Calculated properties

In5NP4 (#160) (uniaxial strain ε = +3% along [0001]) was studied in PBEsol (remark: without LO-TO splitting), where its highest Γ-point phonon frequency equals 475 1/cm.
Within MACE-MPA-0 (machine-learned potential), TiMo5Ir2 (#115) is found to have an atomic volume of 15.2 Å^3/atom.
ZnSnS3 (#148) was studied in PBEsol (remark: without LO-TO splitting), where its highest Γ-point phonon frequency equals 353 1/cm.
Within r2SCAN+D4, ZnHg3Se2STe (#6) is found to have a calculated electronic band gap of 0.00 eV.
TiVB4 (#71) was studied in optB88-vdW (remark: doubtful: it includes the strain energy of another functional's geometry), where its ΔHf equals -0.88 eV atom⁻¹.
Within rigid-ion Morse (force field), ZnSiO3 (#161) (remark: without LO-TO splitting) is found to have a highest Γ-point phonon frequency of 936 1/cm.
NbRhSi (#216) was studied in LDA, where its lowest zone-center optical phonon frequency (negative if imaginary) equals 257.6 1/cm.
Within PBEsol, Mg3ZnTe4 (#215) (+3% isotropic strain within the (111) plane) is found to have an atomic volume of 33.1 Å^3/atom.
Cs2CdS2 (Ibam) (-0.8% biaxial strain in the (010) plane) was studied in r2SCAN (remark: without LO-TO splitting), where its highest Γ-point phonon frequency equals 272 1/cm.
Ba3Lu2Se6 (#139) was studied in r2SCAN-L, where its ΔHf equals -2.10 eV atom⁻¹.
BaZn (Pm-3m) was studied in PBEsol, where its atomic volume equals 31.6 Å^3/atom.
LuNi4Ga (#216) was studied in PET-OMat-S (machine-learned potential) (remark: without LO-TO splitting), where its highest Γ-point phonon frequency equals 345 1/cm.
Within EV93, Na3Li3H4At2 (#21) is found to have a reciprocal of the direction-averaged inverse hole effective mass of 0.848 mₑ.
Within r2SCAN, Ba3As5PN8O6 (#1) is found to have a CBM effective mass of 0.46 mₑ.
NaLi2AcP2 (#164) was studied in LDA (remark: doubtful), where its εs equals 24.4.
Within SevenNet-0 (machine-learned potential), YIn5Bi2O14 (C2/m) is found to have a bulk modulus K of 148 GPa.
PbTe2 (#58) was studied in GFN1-xTB (tight binding), where its atomic volume equals 33.6 Å^3/atom.
MnRu2Sn (#123) was studied in HSE06, where its net magnetization equals 0.90 μB/atom.
Within HSE06, CaMg2S3 (#71) is found to have a ΔHf of -1.77 eV atom⁻¹.
Within PBEsol, Hf2GaSi3 (#166) is found to have an average DOS within approximately ±0.2 eV of the Fermi level of 0.483 states/eV per atom, a G_Hill of 22.44 GPa, a Hill Young's modulus EH of 63.75 GPa, an elastic modulus C11 of 158.0 GPa, an elastic modulus C12 of 119.3 GPa and an elastic modulus C13 of 117.4 GPa.
Na4H2O2BrCl (Pm) (-2% uniaxial strain along [010]) was studied in HSE06, where its lowest zone-center optical phonon frequency (negative if imaginary) equals 66.38 1/cm.
Ga3BP3Sb (#38) was studied in PBEsol, where its ΔHf equals -0.19 eV atom⁻¹.
ZrGeO4 (#65) was studied in SevenNet-l3i5 (machine-learned potential), where its bulk modulus K equals 204 GPa. When ZrGeO4 (I41/a) is measured, the bulk modulus is 238 GPa.
Cu2Si (#71) was studied in r2SCAN, where its electron-phonon resistivity at 300 K equals 9.4 uOhm cm.